DFT results

| Formula | Symmetry | System | Method | Remark | Result |
|---|---|---|---|---|---|
| monoclinic AlGa₂N₂As | Pm, monoclinic | neutral N vacancy defect (VN) (site 4 of 4), supercell of 24 atoms | DFT (r2SCAN) | - | mean density of states in a window of roughly ±0.4 eV centred on E_F 0.125 states/eV per atom |
| MgAu5Al | P4/mmm | In substituting for Au (12-fold site), 1 in 20 | r2SCAN+SOC | doubtful | mean density of states in a window of roughly ±0.4 eV centred on E_F 0.258 states/eV per atom |
| monoclinic Ge₆Si₅C₃ | Cm, monoclinic | neutral C antisite on the Ge site (CGe) (site 3 of 6), 28-atom supercell, referenced to the pure elements | DFT (r2SCAN) | - | defect formation enthalpy ΔH_f 1.5 eV |
| monoclinic Ba₂CaLa₃Ge₃Sn₃ | C2, monoclinic | - | SevenNet-0 (machine-learned potential) | - | K_0 38 GPa |
| tetragonal BiZrY | I4/mmm, tetragonal | (100) face, film 8.5 angstroms in thickness | mBEEF | - | mean density of states in a window of roughly ±0.2 eV centred on E_F 1.338 states/eV per atom |
| tetragonal CoSrSi | P4/nmm, tetragonal | (100) face, film 5.8 angstroms in thickness | HSEsol | - | mean density of states in a window of roughly ±0.2 eV centred on E_F 0.540 states/eV per atom |
| Fr2Se3 | Cmc21 | - | PET-MAD-S 1.6 (machine-learned potential) | - | K_0 9 GPa |
| monoclinic Zn₂HgS₃ | P2₁, monoclinic | (110) face, film 11.4 angstroms in thickness | DFT (PBEsol) | - | calculated E_g^dir 1.603 eV |
| trigonal WAl₂O₆ | P-31m, trigonal | (11-20) face, film 9.5 angstroms in thickness | DFT (r2SCAN) | - | surface energy 1.5 J/m² |
| Ca3UO6 | R-3 | neutral U vacancy (site 1 of 2), 40-atom cell | CAM-B3LYP | doubtful | calculated widest DOS gap near the Fermi level E_F 6.092 eV |
| cubic PdMoTiZr | F-43m, cubic | (110) face, film 6.8 angstroms in thickness | DFT (r2SCAN) | - | mean density of states in a window of roughly ±0.2 eV centred on E_F 0.925 states/eV per atom |
| cubic Au₄Co₁₆Ti₃Sc | P-43m, cubic | - | DFT (PBEsol) | - | mean density of states in a window of roughly ±0.4 eV centred on E_F 1.260 states/eV per atom; spin polarization around the Fermi energy -61.84 %; maximum site-projected spin moment 1.391 μ_B; TiCo₄Au–ScCo₄Au mixing energy (F-43m endmembers as reference) 1.036 meV per atom |
| cubic NbFeF₆ | Fm-3m, cubic | - | r2SCAN+rVV10 | - | maximum site-projected spin moment 3.697 μ_B |
| orthorhombic Ti₂Si₃ | Fmmm, orthorhombic | neutral Si vacancy defect (VSi) (site 1 of 2), Si-rich environment, 30 atoms per supercell | MS-B86bl | doubtful: it includes the strain energy of another functional's geometry | defect formation enthalpy ΔH_f 1.8 eV |
| tetragonal Cu₅AuPt₂ | I4/mmm, tetragonal | - | r2SCAN-L | doubtful: it includes the strain energy of another functional's geometry | ΔH_f -0.1 eV atom⁻¹ |
| WOF3 | - | sheet | hybrid DFT (HSE06) | - | mean density of states in a window of roughly ±0.4 eV centred on E_F 0.429 states/eV per atom |
| Rb4Au2SbBi | Amm2 | neutral Sb-on-Bi antisite, 32-atom cell | hybrid DFT (HSE06) | - | calculated widest DOS gap near the Fermi level E_F 1.641 eV; calculated HOMO-LUMO gap 1.641 eV |
| tetragonal CuRh₂Zr | P4/mmm, tetragonal | Pt incorporated on the Cu sublattice (PtCu), 1 of 8 replaced | PET-OMAD-S (machine-learned potential) | - | substitution energy E_sub -0.8 eV |
| rhombohedral ordered Cd₀.₂₅Zn₀.₇₅O | R-3m, rhombohedral | Al incorporated on the Zn sublattice (AlZn) (site 2 of 2), with 16.7% aluminum | DFT (PBEsol) | doubtful | cell spin magnetic moment 0.120 μ_B; maximum site-projected spin moment 0.038 μ_B |
| orthorhombic Ni₃IrGe₂ | Pmc2₁, orthorhombic | Ga incorporated on the Ge sublattice (GaGe) (next to 4 Ir and 5 Ni), 1 of 8 replaced | r2SCAN+rVV10 | - | mean density of states in a window of roughly ±0.4 eV centred on E_F 0.453 states/eV per atom |
| orthorhombic Ga₅Co₆Ge | Cmmm, orthorhombic | (010) face, film 12.1 angstroms in thickness | DFT (PBEsol) | - | magnetization M 0.0 Bohr magnetons per atom |
| monoclinic Pd₆Ca₂Sb | C2/m, monoclinic | (110) face, film 9.7 angstroms in thickness | PET-MAD-S 1.6 (machine-learned potential) | - | surface energy 1.2 J/m² |
| rhombohedral LaCa₂N₂ | R-3m, rhombohedral | (11-20) face, film 3.7 angstroms in thickness | DFT (PBEsol) | - | mean density of states in a window of roughly ±0.2 eV centred on E_F 0.272 states/eV per atom |
| hexagonal SnInSb | P6₃mc, hexagonal | - | DFT (r2SCAN) | - | mean density of states in a window of roughly ±0.4 eV centred on E_F 0.385 states/eV per atom |